We ran r2SCAN meta-GGA on Nd$_{63}$W (Fm$\bar{3}$m) and found that its density is 6.90 g/cm³, its energy above competing phases is 56 meV/atom and its states at Fermi level is 1.22 per eV per atom.